First-principles data

r2SCAN+rVV10 with HSE06 band edges gives Te(Ga) in Ga₂TeS₂ in Cc (Wyckoff position 4a (0, 0.07, 0)) an emission FWHM at 300 K for electron capture in charge state 0 of 0.36 eV.
r2SCAN with HSE06 band edges gives V(O) in Nb₂Mg₃O₈ in Cmce (at (0, 0.24, 0.23), Wyckoff 8f, defect E_form minimized over allowed chemical potentials) (remark: further charges may be stable) a formation energy with the Fermi level at midgap of 0.10 eV.